Simulation summary

compound; symmetry; theory; remark; net moment [μB per atom]
orthorhombic CdAlAsTe; Pmn21, orthorhombic; DFT-r2SCAN; -; 0.00
trigonal CsLi2NdAs2; P-3m1, trigonal; vdW-DF-cx; 4f moments left out; 0.00
monoclinic GeTe2; P21/c, monoclinic; r²SCAN+D4; -; 0.00
cubic Zr8Ru7OsTe8; F-43m, cubic; DFT-r2SCAN; -; 0.00
monoclinic BaRh2Bi2; P21/m, monoclinic; r²SCAN+rVV10; -; 0.00
rhombohedral LaCuO3; -; DFT-r2SCAN; -; 0.00
Sr2La3Ge3; P63/mcm; r²SCAN+rVV10; the magnetic order is undecided; 0.12
hexagonal LaSeF; P63/mmc, hexagonal; DFT-HSE06; -; 0.00
tetragonal Ta3W2Ni4; P4/mmm, tetragonal; DFT-r2SCAN; -; 0.00
tetragonal Zr2CuAu3In2; P-4m2, tetragonal; DFT-HSE06; -; 0.00
trigonal Rb4InHf2ZrSbO12; P3m1, trigonal; DFT-r2SCAN; -; 0.00
tetragonal Ba9Hg2Se9; I4/mmm, tetragonal; r²SCAN+rVV10; -; 0.00